Simulation summary

With HSE06 on r²SCAN geometries, we obtain for an O atom (neighbours Ga at 1.86 Å (which has 4 O), Ga at 1.89 Å (4 O), Zn at 1.99 Å (4 O); 2.47 Å from the defect) at an O vacancy (charge +2; the missing O was bonded to 2 Ga and 1 Zn; nearest metals Zn at 2.1 Å, Ga at 2.4 Å, Ga at 2.6 Å, Ga at 2.9 Å and Ga at 3.2 Å) in amorphous oxide of Ga and Zn in the atomic ratio 5:1 (remark: such values missed their lab check; a learned potential made the glass) a C_Q(¹⁷O) of 5.61 MHz and a η<sub>Q</sub> of 0.46.
Calculations on the gas-phase dissociation Y(vinyl)3 → Y(vinyl)2 + C2H3 with CCSD(T)//ωB97X-D3(BJ) (remark: not checked against measurements) yield a BDE(0 K) of 3.54 eV.
Calculations on a substitutional Re impurity at the Ga site in β-Ga<sub>2</sub>O<sub>3</sub> (C2/m, no. 12) (charge +4, on the Ga site with 4 O at 1.84 to 1.87 Å, atom: O with 1 Re at 1.74 Å, 1.7 Å from the defect) with r²SCAN ΔSCF (remark: such values missed their lab check; less sure, as charge may have moved towards the hole) yield a ΔE<sub>B</sub>(O 1s) relative to the same site in the perfect lattice of 2.78 eV, a ΔE<sub>B</sub>(O 1s) relative to the perfect-crystal O site average of 2.88 eV and a final-state relaxation contribution to the O 1s BE shift from the perfect-lattice value at the same site of -0.80 eV.
With r²SCAN ΔSCF on r²SCAN+rVV10 geometries, we obtain for a Si atom (bonded to H and N, and to 3 Ru of the surface) of intact adsorbed SiH3(NEt2) on Ru(0001) surface with a monolayer of hydrogen adsorbed at fcc hollow sites (surface coverage 0.99 nm⁻²) (remark: its lab check passed, but had no case like this) a Si 2p3/2 binding energy (referenced to the Fermi level, calibrated to one measured line) of 100.38 eV.
With optB86b-vdW on r²SCAN geometries, we obtain for a substitutional Rh impurity at the vanadium site in NV<sub>2</sub> (P-31m, no. 162) (chemical potentials bounded by the elemental phases or spontaneous vacancy formation, competing compounds not considered) (remark: not checked against measurements) a heat of solution of bulk rhodium at the V-rich limit of 2.27 eV and a heat of solution of bulk rhodium at the N-rich limit of 0.62 eV.
Calculations on diffusion of the pair of substitutional S and a vacancy on Al sites along the Σ5 (310)[001] symmetric tilt grain boundary in CsCl-type IrAl with RPBE (remark: not checked against measurements) yield a defect formation energy at the boundary minus that of the same defect in bulk IrAl of -1.88 eV.
Calculations on a C atom (in C9H24HfN3; bonded to 3 H and N; one of 3 alike) of the adsorbed product of the step Si-H* + Hf(NEtMe)4 → Si-Hf(NEtMe)3* + HNEtMe on Si(111) slab with every first-layer Si singly terminated by H (surface coverage 0.87 nm⁻²) with HSE06 ΔSCF on r²SCAN+rVV10 geometries (remark: not checked against measurements; the product may have lower forms) yield a C 1s binding-energy shift relative to gas-phase Hf(NEtMe)4 (C bonded to 3 H and N), averaged over 4 atoms of this kind of -0.17 eV.
With r²SCAN ΔSCF on r²SCAN+rVV10 geometries, we obtain for a C atom (in CH3O; bonded to 3 H and O) of reacted MeOH (split into CH3O (on Zr) and H (on O)) on bare (001) surface of monoclinic ZrO<sub>2</sub> (surface coverage 0.93 nm⁻²) (remark: its lab check passed, but had no case like this; the surface is metastable, as it has a lower form; other products may be lower) a C 1s BE (vs. E<sub>vac</sub> of the adsorbate-free surface, one-point calibration to experiment) of 291.70 eV.
Calculations on an ordered monolayer of the carboxylic acid C5H10O2 (R-COOH → RCOO* + H*, R = butyl, H* on a surface anion) on bare (100) surface of MgO (coverage 4.55 molecules nm⁻², 2 per surface cell) with r²SCAN+rVV10 on rev-vdW-DF2 geometries (remark: not checked against measurements) yield a reaction energy per molecule relative to the uncoated surface and gas-phase molecules (negative = favorable) of -1.95 eV.
Calculations on a loss peak (mostly the O-H stretch of hydrogen-bonded OH bonded to Hf and Si) in the infrared difference spectrum (after less before, reacting groups only, field normal to the surface, 20 cm-1 line width) of the step O-HfBr3* + NH3 → O-HfBr2(NH2)* + HBr (earlier: HfBr4 binds at O-H and loses Br as HBr) on (101)-oriented alpha-cristobalite SiO<sub>2</sub> with 4.9 Q3 Si-OH surface sites per nm² (in-plane cell area of 1.6 nm²) with r²SCAN+rVV10 (remark: not checked against measurements; the product may have lower forms) yield a magnitude of the negative IR difference peak per cell, as the intensity of one line of equal height of 1.3 km/mol.
Calculations on interstitial Ir in β-Si3N4 (P63/m) (charge -2, spin 1/2, about C3h symmetry, nucleus: Ir with 3 Si at 2.45 Å and 3 N at 2.57 Å, part of the defect and with the most spin) with DD-PBE0 on HSE06 geometries (remark: this charge is never the stable one) yield a spin density integrated over the atom's Voronoi cell of 0.359 electrons.
Calculations on an O atom (bonded to 1 In and 2 Ga; 3.64 Å from the defect) at interstitial H (charge +1; as a hydroxyl; nearest metals Ga at 2.3 Å, Ga at 2.4 Å, Zn at 2.5 Å, Zn at 2.9 Å and Ga at 3.1 Å) in amorphous In-Ga-Zn oxide (In:Ga:Zn = 1:3:2) with HSE06 on r²SCAN geometries (remark: such values missed their lab check; a learned potential made the glass; includes a lasting rearrangement of the glass) yield a C_Q(¹⁷O) of 3.04 MHz.
Calculations on the ligand transfer F* + GaCl3 → Cl* + GaFCl2, which hands Cl to a top La atom (originally bonded to 9 F) on LaF3(0001) (1.33 nm² cell) with HSE06-D3(BJ)//r²SCAN+rVV10 (remark: not checked against measurements) yield an energy of the deepest minimum found relative to the separated reactants of -1.98 eV and a reaction energy from the most strongly bound state found to the separated products of 2.11 eV.
Calculations on a substitutional F impurity at the O site neighboring a substitutional F impurity at the O site in theta-Al<sub>2</sub>O<sub>3</sub> (charge +1, spin 1/2, on the O site with 3 Al at a mean 1.83 Å and the O site with 3 Al at a mean 1.79 Å, about C1 symmetry, nucleus: O with 4 Al at 1.79 to 2.00 Å, 3.27 Å from the atom with the most spin) with DD-PBE0 on HSE06 geometries (remark: this charge is never the stable one) yield a ¹⁷O Fermi contact term of -47.5 MHz, an electron–nuclear dipolar coupling constant T for ¹⁷O (A∥ = A<sub>iso</sub> + 2T) of -5.39 MHz, a ¹⁷O quadrupolar coupling constant C<sub>Q</sub> of -1.03 MHz and a spin density integrated over the atom's Voronoi cell of 0.042 electrons.
Calculations on an ordered monolayer of the phosphonic acid C6H7O3P (R-PO(OH)2 → RPO3* + H2, R = phenyl) on bare (110) surface of RuAl (coverage 3.99 molecules nm⁻², 2 per surface cell) with optB88-vdW on rev-vdW-DF2 geometries (remark: not checked against measurements; r2SCAN+rVV10's magnetism here may be an artefact) yield a reaction energy per molecule relative to the uncoated surface and gas-phase molecules (negative = favorable) of -2.52 eV.
With HSE, we obtain for a vacancy on the In sublattice neighboring a substitutional N impurity at the O site in GaInO<sub>4</sub>Zn (P2/m, no. 10) (Ga and Zn ordered in rows, charge -1, spin 1/2, on the In site with 6 O at a mean 2.19 Å and the O site with 1 Ga and 3 In at a mean 2.15 Å, about C1 symmetry, nucleus: In with 5 O at 2.10 to 2.27 Å and 1 N at 2.23 Å, 2.23 Å from the atom with the most spin) (remark: this charge is never the stable one) an e²Qq/h of ¹¹⁵In of -90.8 MHz, a quadrupolar asymmetry parameter η<sub>Q</sub> of 0.77, a spin density integrated over the atom's Voronoi cell of -0.002 electrons, an atomic s spin population ρ<sub>s</sub> (PAW sphere) of -0.005 electrons, a net p-electron spin within the atom's projector augmented-wave sphere of -0.003 electrons and an atomic d spin population ρ<sub>d</sub> (PAW sphere) of 0.002 electrons.